First-principles data

YGdN2 in P-6m2
functional: PET-OMat-S (machine-learned potential)
mean atomic volume: 17.7 A^3/atom

Cr2CuAgO4 in C2/m, applied [100]–[010] shear of +6.75%
functional: r²SCAN0
net magnetization: 0.75 Bohr magnetons per atom

Co3CdO4 in Pm
functional: PBE
remark: not the ground state
density of states within about 0.2 eV of the Fermi energy: 0.557 states/eV per atom
degree of spin polarisation around EF: -94.83 %
maximum local spin moment: 2.606 μB

Al3In2CuO8 in Cm, ε_biax = +1.6% in the (001) plane
functional: PBE
net magnetization: 0.01 Bohr magnetons per atom

Al3InO6 in Cm, ε_biax = -1.6% in the (001) plane
functional: PBEsol
E_strained − E_unstrained: 3.523 meV atom⁻¹
half-trace of the in-plane stress tensor (compression negative): -3.561 GPa

NaLiS2 in P63/mmc, +0.75% biaxial strain in the (0001) plane
functional: r2SCAN
average electron effective mass: 0.44 m_0

rock-salt europium sulfide, -0.8% [111] uniaxial strain
functional: PBE
avg. Fermi velocity vF: 1.461 10⁵ m/s
maximum local spin moment: 6.562 μB
E_strained − E_unstrained: 0.473 meV atom⁻¹
uniaxial stress (+ tensile, − compressive): -0.597 GPa

Sc2InAlN4 in Cmmm
functional: LDA
calculated VBM–CBM gap: 0.77 eV

diphosphorus triselenide (P2Se3) in P21/c
functional: PBE+D3(BJ)
lowest zone-centre optic mode frequency (negative when imaginary): 14.81 cm^-1

Fe5B2Si in I4/mcm
functional: PET-OMat-S (machine-learned potential)
mean atomic volume: 9.7 A^3/atom

InSbTe3 in Immm, at 6 GPa
functional: PBEsol
remark: doubtful
density of states within about 0.2 eV of the Fermi energy: 0.351 states/eV per atom

Rb2CsScF6 in I4/m
functional: PBEsol
formation enthalpy: -3.29 eV atom⁻¹

Nb2TaVN4 in P-6m2, P-6m2 ordering, 9% unlike pairs
functional: LAK
remark: doubtful: it includes the strain energy of another functional's geometry
formation enthalpy: -1.15 eV atom⁻¹

Cu3Ir in R-3m, with the lattice vectors of IrCo3
functional: PBEsol
density of states within about 0.2 eV of the Fermi energy: 0.562 states/eV per atom
avg. Fermi velocity vF: 4.805 10⁵ m/s

Sn4Cu3Au in P2/m, at p = 4.5 GPa
functional: PBE
density of states within about 0.2 eV of the Fermi energy: 0.325 states/eV per atom

Cd6SeSTe4 in P3
functional: PBE0@PBE
calculated VBM–CBM gap: 1.82 eV